formula; space group; theory; ΔE_f [eV per atom]
orthorhombic Hf3MoN4; Cmmm, #65; PBE; -1.53